Computed values

compound; symmetry; system; theory; remark; result
SiBr4 adsorbed on clean cubic TaN(100) (distorted); -; coverage 0.65 per nm², intact; rev-vdW-DF2; "the same calculation in r2SCAN+rVV10 missed its lab check; partly dissociated, with a bond stretched by over 18%; the thin slab distorts; the surface is metastable, as it has a lower form; at best metastable, as a reacted form is lower in r2SCAN+rVV10"; adsorption energy (negative if bound) -4.27 eV
alpha-quartz silicon(IV) oxide; P3_221; substitutional carbon impurity at the oxygen site adjacent to a substitutional carbon impurity at the silicon site, in its lowest form at each charge; hybrid DFT (HSE06); not checked against measurements; "ΔE_form at ε_vol = -1.5% (hydrostatic), q = +2, E_F at VBM -102 meV; ΔE_form at ε_vol = +1.5% (hydrostatic), q = +2, E_F at VBM 119 meV; ΔE_form (-2% biaxial strain, (001) plane, q = +2, E_F at VBM) -426 meV; ΔE_form (+2% biaxial strain, (001) plane, q = +2, E_F at VBM) 517 meV; ΔE_form (-1% strain, uniaxial stress ∥ [100], q = +2, E_F at VBM, most stable orientation) -177 meV; ΔE_form (+1% strain, uniaxial stress ∥ [100], q = +2, E_F at VBM, most stable orientation) 78 meV"
gaseous PtHMe(cod); -; name: (1,5-cyclooctadiene)hydrido(methyl)platinum; PBE0-D3(BJ)//ωB97X-D3(BJ); "not checked against measurements; the ion is at best metastable"; vertical electron detachment energy of the anion 0.22 eV
aqueous species Sn(C2HO4)(H2O)3⁺; -; "roughly square pyramidal, singlet, ligand bound by 2 carboxyl O, protonated at carboxyl O; ligand, in any protonation state: oxalate"; ωB97M-V/SMD//B3LYP-D4 with no outer waters; -; "minimum Wiberg bond order between Sn and a carboxyl O of the ligand 0.26; highest Sn–O(carboxyl) Wiberg bond order 0.33; smallest Sn–O(water) Wiberg bond index (WBI) 0.24; largest Wiberg index between tin and any aqua ligand 0.26"
β-gallium sesquioxide; C2/m; substitutional beryllium impurity at the gallium site, charge 0, spin 1/2, on the Ga site with 4 O at a mean 1.84 Å, about Cs symmetry; hybrid DFT (HSE06); -; "total net spin on beryllium atoms -0.01 electrons; total net spin on gallium atoms -0.02 electrons; total net spin on oxygen atoms 1.02 electrons"
RhSi; Pnma; free-standing 0.77 nm thick (010) film, 5 atomic layers; RPBE on rescaled r²SCAN geometries; functionals differ widely on its moments; N(E_F) 0.660 states/(eV atom)
amorphous oxide of In and Ga in the atomic ratio 2:1; -; Ga atom (bonded to 6 O at 1.86 to 2.17 Å), defect-free, quenched sample 8; DFT (r2SCAN); "such values missed their lab check; a learned potential made the glass"; "C_Q(⁷¹Ga) -26.3 MHz; quadrupolar asymmetry 0.57"
gaseous V(NEtMe)2; -; name: bis(ethylmethylamido)vanadium; binary-encounter-Bethe (BEB) theory on G0W0 levels//ωB97X-D3(BJ); not checked against measurements; "k_ion (Maxwellian electrons, k_BT = 2 eV) 1.8e-15 m³/s; k_ion (Maxwellian electrons, k_BT = 3 eV) 9.9e-15 m³/s; k_ion (Maxwellian electrons, k_BT = 5 eV) 4.9e-14 m³/s; k_ion (Maxwellian electrons, k_BT = 10 eV) 2.2e-13 m³/s"
amorphous oxide of In and Zn in the atomic ratio 5:1; -; "Zn atom (bonded to 3 O; to 4 O without the defect; 1.87 Å from the defect) at an O vacancy (charge 0; the missing O was bonded to 2 In and 2 Zn; nearest metals In at 1.6 Å, Zn at 1.9 Å, In at 2.2 Å, Zn at 2.7 Å and In at 3.8 Å)"; DFT (r2SCAN); "such values missed their lab check; a learned potential made the glass; it may ionize in a larger cell"; "⁶⁷Zn quadrupole coupling constant (C_Q) 16.3 MHz; quadrupolar asymmetry 0.82"
amorphous In-Ga-Zn oxide (In:Ga:Zn = 2:1:1); -; "In atom (with a share of the trapped electrons; neighbours O at 2.17, 2.20, 2.22, 2.24 and 2.32 Å; nearest metal In at 2.78 Å; 3.2 Å from the defect) at interstitial H (charge -1; as a hydroxyl; nearest metals In at 2.4 Å, Ga at 2.5 Å, In at 2.8 Å, In at 2.8 Å and In at 3.2 Å)"; HSE06 on r²SCAN geometries; "such values missed their lab check, which had only other elements; a learned potential made the glass; it may ionize in a larger cell; metals trap two of the electrons, and in HSE06 such forms are almost never as stable as charge +1; includes a lasting rearrangement of the glass; the sign means little, as η is near 1"; "nuclear quadrupole interaction constant C_Q(¹¹⁵In) 190 MHz; quadrupolar asymmetry 0.91"
gas-phase dissociation Sc(NEtMe)2(OH)⁻ → Sc(NEtMe)(OH) + NEtMe⁻; -; -; ωB97M-V//ωB97X-D3(BJ); not checked against measurements; 0 K dissociation energy 3.30 eV
m-hafnium(IV) oxide; -; substitutional nitrogen impurity at the oxygen site adjacent to a substitutional zirconium impurity at the hafnium site, charge +2, spin 1/2, on the O site with 3 Hf at a mean 2.08 Å, about C1 symmetry, nucleus: N with 1 O at 1.38 Å, 1 Zr at 2.15 Å and 1 Hf at 2.24 Å, part of the defect and with the most spin; r²SCAN on HSE06 geometries; in a test radical the isotropic part was over 25% off the all-electron value; "¹⁴N Fermi contact hyperfine constant 58.8 MHz; ¹⁴N anisotropic hyperfine constant b (A∥ = a + 2b) 40.3 MHz"
InAlP2 (P-4m2) with Ge on 3.12% of the In sites (3.4×10²⁰ cm⁻³); -; ordered alloy, periodic array of neutral dopants, at the undoped r2SCAN lattice, no spin-orbit coupling; TASK on r²SCAN geometries; not checked against measurements; "Ge character of the CBM 4.5 %; exchange splitting of the conduction band minimum (minority minus majority spin) 0.029 eV"
gaseous WSCl; -; name: chlorosulfidotungsten; binary-encounter-Bethe (BEB) theory on G0W0 levels//ωB97X-D3(BJ); not checked against measurements; "maximum total EI cross section 13.1 Å²; electron ionization (EI) cross-section peak energy 62 eV"
HfS2 (P-3m1) with Cl on 2.08% of the S sites (6.2×10²⁰ cm⁻³); -; bulk layered crystal, periodic array of neutral dopants, at the undoped r2SCAN+rVV10 lattice, no spin-orbit coupling; r²SCAN on r²SCAN+rVV10 geometries; not checked against measurements; "Fermi energy referenced to the CBM (RBA, dopant-free host, same electron density) 0.112 eV; DOS at the Fermi level in the rigid-band approximation (undoped host, same electron density) 9.8e+21 per eV per cm³"
disilicon dinitride oxide; Cmc2_1; substitutional nickel impurity at the silicon site, charge 0, spin 2, about C1 symmetry, nucleus: Si with 1 O at 1.61 Å and 3 N at 1.71 to 1.76 Å, 3.1 Å from the atom with the most spin; PBEsol on HSE06 geometries; the isotropic part lacks core polarization; "²⁹Si a_iso 4.43 MHz; axial component b of the ²⁹Si hyperfine tensor (A∥ = a + 2b) -0.38 MHz"
gas-phase reaction of (η5-C5H5)Ni(NO) with HCl to form NiCl(NO) and C5H6; -; -; r²SCAN-D4//ωB97X-D3(BJ); "the same calculation in ωB97M-V missed its lab check on activation energies; spin-contaminated; part of the path wasn't followed, so the barrier may be higher; a lower saddle may exist"; enthalpy barrier at 298 K with respect to the free reactants on the singlet potential energy surface 75.0 kJ mol⁻¹
boron monoarsenide; F-43m; Cd_B substitutional defect at a 30° Shockley partial with B core, Burgers vector 1/6⟨112⟩, line along ⟨110⟩, glide plane (111), core structure: glide set, with its core atoms paired along the line, one defect per 13.5 Å of line; dielectric-dependent r²SCAN hybrid on r²SCAN geometries; "the same calculation in r2SCAN missed its lab check in Si; includes the potential of a charged line, which depends on the cell"; binding energy to the dislocation in charge state -1 (positive = attractive) 1.04 eV
a bilayer of GaSe-type GaInSe2 (Se-In-Ga-Se from the bottom) on ZrSe2 in AbC BccB stacking; -; sites lettered from the bottom, anions in capitals, strained to a common lattice; DFT (LDA); not checked against measurements; "valence band edge E_v relative to the vacuum above the top surface -5.511 eV; vacuum-aligned CBM (top-side vacuum reference) -5.098 eV"
dinickel silicide; Pnma; vacancy-mediated tin diffusion, on Ni's site, paired with a vacancy of Ni, axes b < a < c; RPBE on r²SCAN geometries; "the same calculation in r2SCAN missed its lab check; an upper bound"; diffusion activation energy at constant vacancy concentration 0.72 eV
amorphous oxide of In and Ga in the atomic ratio 1:1; -; O atom (bonded to 3 In and 1 Ga at 1.97 to 2.27 Å), defect-free, quenched sample 7; DFT (r2SCAN); "such values missed their lab check; a learned potential made the glass"; "oxygen-17 quadrupolar coupling C_Q 1.17 MHz; quadrupolar asymmetry 0.53"
amorphous In-Zn oxide (In:Zn = 1:2); -; "O atom (bonded to 1 In and 3 Zn; 2.89 Å from the defect) at an O vacancy (charge +2; the missing O was bonded to 1 In and 3 Zn; nearest metals Zn at 2.3 Å, In at 2.4 Å, Zn at 2.8 Å, Zn at 2.9 Å and Zn at 3.0 Å)"; DFT (r2SCAN); "not checked against measurements; a learned potential made the glass; without the cell's charged background, about 0.2 eV higher per unit of positive charge; with the core hole its sign may differ"; "initial-state ΔBE(O 1s) vs. the O mean in the defect-free film 0.72 eV; O 1s BE shift (initial state only, same atom, defective minus pristine) 0.52 eV"
amorphous phase of In-Ga-Zn-O with 4:1:1 cation stoichiometry; -; "In atom (bonded to 5 O; to 6 O without the defect; 2.49 Å from the defect) at an O vacancy (charge +2; the missing O was bonded to 2 In, 1 Ga and 1 Zn; nearest metals Zn at 2.2 Å, Ga at 2.3 Å, In at 2.5 Å, In at 2.5 Å and Ga at 3.2 Å)"; DFT (r2SCAN); "such values missed their lab check, which had only other elements; a learned potential made the glass; includes a lasting rearrangement of the glass; the sign means little, as η is near 1"; "nuclear quadrupole interaction constant C_Q(¹¹⁵In) 118 MHz; quadrupolar asymmetry 0.97"
bixbyite diindium trioxide; Ia-3; substitutional fluorine impurity at the oxygen site adjacent to an indium vacancy, on the In site with 6 O neighbours at a mean 2.19 Å, net spin 1 μB at charge +1 and 0 μB at charge 0; hybrid DFT (HSE06); "one charge is never the lowest (negative U); a lower electronic state was found; such values missed their lab check"; "Franck–Condon energy E_FC in final charge state +1, from the ground-state geometry of initial charge state 0 1.41 eV; Huang–Rhys S of the final charge state +1 after a vertical transition at the geometry of charge state 0 41; ħΩ (charge +1, +1/0 configuration coordinate) 31 meV; Franck–Condon energy E_FC in final charge state 0, from the ground-state geometry of initial charge state +1 1.46 eV; Huang–Rhys S of the final charge state 0 after a vertical transition at the geometry of charge state +1 44; ħΩ (charge 0, +1/0 configuration coordinate) 30 meV"